First-principles data

Task: estimate the MACE-MPA-0 (machine-learned potential) result for InCu7O4 (C2/m, no. 12) (+3.6% biaxial strain in the (001) plane, other dimensions held).
Answer: E(ε) − E(0) 14.29 meV atom⁻¹ and direction-averaged in-plane stress σip (positive for tension) 4.021 GPa

Task: estimate the DFT (LDA) result for GaAlB2P4 (Imm2).
Answer: mean atomic volume 18.9 Å³ per atom

Task: estimate the PET-MAD-S 1.6 (machine-learned potential) result for AlGaN2 (P3m1, no. 156) (-2% biaxial strain in the (11-20) plane) (remark: without LO-TO splitting).
Answer: highest Γ-point phonon frequency 742 cm-1

Task: estimate the DFT-PBEsol result for NaNbS3 (R3c, no. 161).
Answer: mean atomic volume 21.0 Å³ per atom

Q: What does DFT-PBEsol give for a sheet of Ge2PBr (+2% biaxial strain in its plane)?
A: The directionally averaged hole effective mass (harmonic mean) is 0.282 m₀, the E(ε) − E(0) is 4.356 meV atom⁻¹ and the avg. in-plane σ2D (tension > 0) is 1.666 N/m.

Q: What does HSE06@PBE give for HfZr2O6 (I4/mmm, no. 139) (at 6 GPa)?
A: The calculated direct band gap is 5.569 eV.

Q: What does DFT-PBE give for pyrite-type MgO2?
A: The mean atomic volume is 9.8 Å³ per atom.

Task: estimate the rSCAN result for Ag3Sn (Pmmn, no. 59) (on the lattice of Cu3Sn).
Answer: density of states within about 0.2 eV of the Fermi energy 0.215 states/eV per atom

Task: estimate the DFT-PBE result for MoC2 (I4/mmm, no. 139) (remark: without LO-TO splitting).
Answer: highest Γ-point phonon frequency 1307 cm-1

Task: estimate the DFT-PBE result for alarsite (AlAsO4) (+2% biaxial strain in the (0001) plane).
Answer: E(ε) − E(0) 1.826 meV atom⁻¹ and direction-averaged in-plane stress σip (positive for tension) 1.157 GPa

Task: estimate the DFT (r2SCAN) result for MnRhNiSn (F-43m, no. 216).
Answer: density of states within about 0.2 eV of the Fermi energy 0.710 states/eV per atom, Fermi velocity averaged over the Fermi surface 4.199 10⁵ m/s, spin polarization around the Fermi energy -46.03 % and largest single-site spin moment (m_max) 3.974 Bohr magnetons

Q: What does DFT-PBE give for IrCo (R-3m, no. 166) (+1.2% uniaxial strain along [0001])?
A: The net magnetization is 0.00 μB per atom.

Task: estimate the WC result for Au2O3F (R-3m, no. 166) (remark: doubtful).
Answer: density of states within about 0.4 eV of the Fermi energy 0.944 states/eV per atom

Q: What does PBE+U give for Cs2Co4Zn2O7 (P42/mnm, no. 136)?
A: The formation energy from the elements is -1.38 eV per atom.

Task: estimate the DFT-PBE result for GeSi7C8 (R3m, no. 160) (+1.6% biaxial strain in the (0001) plane).
Answer: CBM effective mass 0.44 m₀

Task: estimate the EAM (force field) result for Fe2CoPdNi4 (Pmmm, no. 47).
Answer: lowest zone-center optical phonon frequency (negative if imaginary) 125.4 cm-1

Task: estimate the DFT (r2SCAN) result for NiCo2Si (Fm-3m) (remark: doubtful).
Answer: mean atomic volume 10.7 Å³ per atom

Task: estimate the AM05 result for ZrTi4Nb3N8 (R3m, no. 160) (at 10 GPa).
Answer: density of states within about 0.4 eV of the Fermi energy 0.376 states/eV per atom

Task: estimate the PET-OMAD-S (machine-learned potential) result for HfTi3O8 (Immm) (+1.5% uniaxial strain along [010]).
Answer: E(ε) − E(0) 2.765 meV atom⁻¹ and σ (uniaxial, tension positive) 5.426 GPa

Task: estimate the DFT-PBE result for KCuZrS3 (Cmcm, no. 63) (remark: doubtful).
Answer: CBM effective mass 0.76 m₀

Q: What does DFT-PBE give for rhombohedral BiFeO3 (R3c, no. 161) (+1.5% biaxial strain in the (0001) plane, other dimensions held) (remark: doubtful: the k-points may have missed a band edge, or a crossing of bands)?
A: The directionally averaged hole effective mass (harmonic mean) is 3.528 m₀.

Task: estimate the MACE-MPA-0 (machine-learned potential) result for MnGa4 (Im-3m, no. 229).
Answer: mean atomic volume 17.9 Å³ per atom

Task: estimate the SCAN result for Mg7Li (P-6m2, no. 187).
Answer: density of states within about 0.2 eV of the Fermi energy 0.354 states/eV per atom

Task: estimate the DFT-PBE result for CaMgHfGe2 (Cmmm, no. 65).
Answer: density of states within about 0.2 eV of the Fermi energy 0.290 states/eV per atom, Voigt–Reuss–Hill shear modulus 50.74 GPa and E_VRH 122.2 GPa